## Fe2Al (I41/amd), (001) surface, 22.3 Å film
PBEsol results
E_surf: 1.92 J/m^2

## MgTaGe (P4/nmm, no. 129)
HSE06 results
computed band gap: 0.00 eV